tetragonal Sr4PbTeSe4 (I4/m) was studied in HSE (remark: doubtful: it includes the strain energy of another functional's geometry), where its energy of mixing from Sr4PbSe5 and Sr4PbTe5 in the I4/m structure equals 5.906 meV/atom.

Within HSE, Mg2SiO4 (Fd-3m) is found to have a calculated smallest direct gap of 7.035 eV. When Mg2SiO4 (forsterite, Pnma) is measured, the optical gap is 7.5 eV (single crystal, onset of absorption, possibly excitonic, band gap may be higher, optical transmission).